1. prereaction complex for gas-phase formation of Rh(NH₂)₂Cl(PF₃)₂ from RhCl(PF₃)₂ and N₂H₄ by oxidative addition (OA), in the singlet electronic state: PBE0-D3(BJ)//ωB97X-D3(BJ) (remark: not checked against measurements) relative enthalpy ΔH at 298 K (isolated reactants taken as zero) -155.5 kJ/mol
2. reactant complex of the gas-phase oxidative addition Ru(tmm)(CO)2 + CH3OH → RuH(CH3O)(tmm)(CO)2, singlet; tmm: trimethylenemethane: PBE0-D3(BJ)//ωB97X-D3(BJ) (remark: not checked against measurements) relative enthalpy ΔH at 298 K (isolated reactants taken as zero) -72.9 kJ/mol